Within r2SCAN, HfNb<sub>2</sub>O<sub>5</sub> (Immm, #71) is found to have a net magnetization of 0.00 μB per atom.
Within the RPA on formation and cohesion (on r2SCAN's orbitals), B<sub>3</sub>N<sub>3</sub>I<sub>2</sub> (Cm, #8) is found to have an atomisation energy per atom within the random phase approximation (RPA) of 5.14 eV/atom and a RPA formation energy of -0.96 eV/atom.
Within r2SCAN+rVV10, SiAs<sub>2</sub>Se<sub>7</sub> (P6<sub>3</sub>mc, #186) is found to have a calculated band gap of 0.00 eV.
Within r2SCAN, K<sub>2</sub>Nb<sub>4</sub>O<sub>11</sub> (P1, #1) is found to have an average volume per atom of 12.6 Å³ per atom.